First-principles data

Y₂Hf₂N₃ (space group C2/m, No. 12) by r2SCAN meta-GGA => imaginary dielectric function ε2 (interband only) at 0.5 eV 42, imaginary dielectric function ε2 (interband only) at 0.75 eV 33, imaginary dielectric function ε2 (interband only) at 1 eV 24, imaginary dielectric function ε2 (interband only) at 1.25 eV 20, imaginary dielectric function ε2 (interband only) at 1.5 eV 19, imaginary dielectric function ε2 (interband only) at 2 eV 9.2
MnCrVO₄ (space group Imma, No. 74) by r2SCAN+U => effective density of states for holes at T = 300 K 2.2e+20 per cm³, energy separation to the next valence band of the same spin 0.08 eV, magnitude of the VBM offset between spin channels 0.68 eV
ordered ZnTe₀.₁₂₅Se₀.₈₇₅ (space group F4̄3m, No. 216) by r2SCAN meta-GGA => average Bader volume of Zn 15.0 Å^3, average Bader volume of Te 36.8 Å^3, average Bader volume of Se 31.2 Å^3
NiGeS₃ (space group C2/m, No. 12) by r2SCAN+rVV10 => energy separation ΔE to the next valence band 0.13 eV
TiTa₅C₃ (space group C2/m, No. 12) by r2SCAN meta-GGA => Ti 3d partial density of states at the Fermi level per eV per Ti atom 0.74, Ta 5d partial density of states at the Fermi level per eV per Ta atom 0.52, C 2p partial density of states at the Fermi level per eV per C atom 0.079
ZnSeO3·H2O (space group P21/c) by r2SCAN+rVV10 shifted to the HSE06 gap => refractive index along the b axis at 589 nm 1.75, n (λ = 589 nm, E at 59° to c) 1.84, refractive index at 589 nm for light polarized at 20° to a 1.89
ammineite (Cu(NH₃)₂Cl₂) by r2SCAN+rVV10 => ∂Eg/∂p -77.1 meV/GPa, calculated hydrostatic deformation potential of the gap (dE_g/dlnV) 1.93 eV, calculated logarithmic volume derivative of the minimum direct bandgap 0.97 eV, normalized volume derivative of the magnetic moment, (V/M)(dM/dV) 0.18, modulus of hydrostatic compression 25.0 GPa
Li₆BiSb (space group R3̄m, No. 166) by r2SCAN meta-GGA => average net Bader charge per Li atom 0.86 e, average net Bader charge per Bi atom -2.56 e, average net Bader charge per Sb atom -2.61 e
CuSbF6 (space group P-31c) by r2SCAN meta-GGA => plasma frequency ωp 0.57 eV, rms electron group velocity at EF 1.32 ×10⁵ m/s, bulk resistivity × electron mean free path 315 ×10⁻¹⁶ Ω m², lowest Drude plasma frequency 0.56 eV, maximum plasma frequency 0.58 eV, ρλ along the most favorable axis 280 ×10⁻¹⁶ Ω m²
Cr₂B₃ (space group Cmcm, No. 63) by r2SCAN meta-GGA => L* 78, colour parameter a* 1, CIE 1976 b* coordinate 3, CIELAB chroma C* 4
GdMnTeO₆ (space group C2/c, No. 15) by r2SCAN+U shifted to the HSE06 gap => long-wavelength index of refraction 1.96, electronic dielectric constant 3.83, 589 nm refractive index 2.00, static electronic birefringence 0.154, Δn(589 nm) 0.177, Abbe value 25
ScHfAu (space group C2/m) by r2SCAN meta-GGA => energy width ΔE of the hyperbolic window 0.00 eV, mean ε2 over 800–2500 nm (interband only, no Drude term) 37
C₁₂H₁₂Cl₃N₂Sb (space group P1̄, No. 2) by r2SCAN+rVV10 => Vzz at the Sb nucleus -16.0 ×10²¹ V/m², quadrupole asymmetry parameter for antimony 0.48, Sb NQCC (absolute value) 210 MHz, Sb NQR frequency ν_NQR (highest line) 60.4 MHz
Nb₅RhIr₄ (space group P4/mmm, No. 123) by r2SCAN meta-GGA => mean ε2 over 800–2500 nm (interband only, no Drude term) 19
Ag4SnBr6 (space group Cm) by r2SCAN+rVV10 => mean energy of the filled bromine 4p states measured from the valence band edge -3.52 eV
Cs₂Sr(N₃)₄ (space group Cmcm, No. 63) by r2SCAN meta-GGA => average Bader volume of Cs 35.6 Å^3, average Bader volume of Sr 17.4 Å^3, average Bader volume of N 15.3 Å^3